Calculated properties

The (001) face of ε1-copper germanide (Pmmn) was studied in PET-MAD, where its MLIP molecular adsorption energy of H$_{2}$S (MLIP-relaxed structures) equals -0.52 eV.
The (10$\bar{1}$7) face of SnPb$_{4}$Te$_{5}$ (R$\bar{3}$m) was studied in PET-MAD, where its MLIP molecular adsorption energy of H$_{2}$S (MLIP-relaxed structures) equals -0.46 eV.